DFT-PBEsol predicts that a (110) surface slab of BPC<sub>2</sub> (thickness ≈ 11 Å, indexed as {112} in the underlying tetragonal cell, Al substituted for the outermost B) has a work function φ of 4.64 eV.
DFT-PBE predicts that a (001) surface slab of cobalt monosilicide (thickness ~9 Å, Ru replacing the outermost Co atoms) has a work function φ of 4.41 eV.
DFT-PBEsol predicts that the (110) face of orthorhombic iron nickel boride (FeNiB) (Fmmm, No. 69) (5.3-Å-thick slab) has a work function φ of 4.65 eV.
AM05 predicts that the (001) face of bcc iron (Im-3m, No. 229) (5.6-Å-thick slab) has a work function φ of 3.65 eV. Experiment gives it a work function of 4.68 eV (bcc, single crystal, (001) face).
DFT-PBE gives the (010) surface of IrPtGe2 (Pmc21) (12.5 Å film) a work function φ of 4.79 eV.
DFT-PBEsol gives a two-dimensional crystal of WTiTe<sub>2</sub>Se<sub>2</sub> a work function φ of 4.94 eV.
optB86b-vdW predicts that the (100) face of orthorhombic CoPtGeSi (Pmn2<sub>1</sub>, No. 31) (8.7-Å-thick slab) has a work function φ of 4.93 eV.
DFT-PBEsol predicts that the (100) face of orthorhombic vanadium cobalt silicide (VCoSi) (Pnma, No. 62) (6.0-Å-thick slab) has a work function φ of 4.90 eV.
DFT-PBE predicts that the (0001) face of rhombohedral Li-Al compound Li<sub>3</sub>Al<sub>2</sub> (R-3m, No. 166) (14.1-Å-thick slab) has a work function φ of 4.18 eV.
DFT-PBEsol gives the (110) face of orthorhombic ordered W<sub>0.5</sub>Mo<sub>0.5</sub>Si<sub>2</sub> (Cmme, No. 67) (7.8-Å-thick slab) a work function φ of 4.87 eV.
DFT-PBEsol gives the (110) surface of AlCu (P4/mmm) (11.8 Å film) a work function φ of 4.53 eV.
PW91 predicts that the (11-20) face of hexagonal ordered Cd<sub>0.5</sub>Zn<sub>0.5</sub> (P-6m2, No. 187) (5.8-Å-thick slab) has a work function φ of 3.86 eV.
DFT-PBEsol predicts that the (111) face of antifluorite dirhodium phosphide (12.7-Å-thick slab) has a work function φ of 4.70 eV.
RPBE gives the (110) surface of Ta (Im-3m) (13.9 Å film) a work function φ of 4.80 eV. When it is measured, the work function is 4.95 eV (bcc, single crystal, (110) face).
DFT-PBEsol predicts that the (110) face of tetragonal Ti-Au-Cu compound TiAuCu<sub>2</sub> (P4/mmm, No. 123) (6.7-Å-thick slab) has a work function φ of 4.53 eV.
optB86b-vdW predicts that the (0001) face of D019 Zr<sub>3</sub>Al (5.0-Å-thick slab) has a work function φ of 4.16 eV.
WC predicts that the (11-20) face of rhombohedral ordered Ta<sub>0.5</sub>Nb<sub>0.5</sub>C (R-3m, No. 166) (7.9-Å-thick slab) has a work function φ of 3.79 eV.
DFT-PBE gives the (100) face of tetragonal yttrium ruthenium silicide (YRu<sub>2</sub>Si<sub>2</sub>) (I4/mmm, No. 139) (4.1-Å-thick slab) a work function φ of 4.43 eV.
DFT-PBE gives the (010) face of orthorhombic Au-Cu-Sn compound AuCuSn<sub>8</sub> (C222, No. 21) (5.9-Å-thick slab) a work function φ of 3.70 eV.
DFT-r2SCAN predicts that the (10-10) face of hexagonal Mg-In compound MgIn<sub>5</sub> (P-62m, No. 189) (20.2-Å-thick slab) has a work function φ of 4.01 eV.
DFT-PBE gives the (010) face of orthorhombic platinum silicide (3.6-Å-thick slab) a work function φ of 5.05 eV. Measurements on PtSi (Pnma) find a work function of 5.4 eV (approximate mid-value of reported values).
revPBE predicts that the (111) face of L12 TiZn<sub>3</sub> (11.1-Å-thick slab) has a work function φ of 3.38 eV.
DFT-r2SCAN predicts that the (10-10) surface of ZrVC2 (R-3m) (5.4 Å film) has a work function φ of 3.80 eV.
DFT (LDA) gives the (100) surface of ZrGeTe (P4/nmm) (11.6 Å film) a work function φ of 4.44 eV.